DFT results

- Rh(CH2CHCH2)* → Rh* + CH2CHCH2* on the Rh(111) surface: r²SCAN+rVV10//rev-vdW-DF2 (remark: the same calculation in rev-vdW-DF2 missed its lab check; the slab's lower magnetic state isn't used) activation barrier relative to the adsorbed reactant 0.34 eV
- reaction Ru(cymene)* → Ru(cyclo[C(CH(CH2)(CH3))CHCHC(CH3)CHCH])* + H* on Ru(10-15), cymene: p-cymene: optB88-vdW//rev-vdW-DF2 (remark: the same calculation in rev-vdW-DF2 missed its lab check) activation barrier relative to the adsorbed reactant 0.45 eV
- the reaction cyclo[CH(O)CHCHCHCH]* → (Cp)* + O* on Mo(110): rev-vdW-DF2 (remark: this method missed its lab check) activation barrier relative to the adsorbed reactant 0.22 eV
- Si(CH3)2(OC(CH3)(CHC(CH3)(O)))* → Si(CH3)(OC(CH3)(CHC(CH3)(O)))* + CH3* on the Ir(111) surface: optB88-vdW//rev-vdW-DF2 (remark: the same calculation in rev-vdW-DF2 missed its lab check) activation barrier relative to the adsorbed reactant 0.42 eV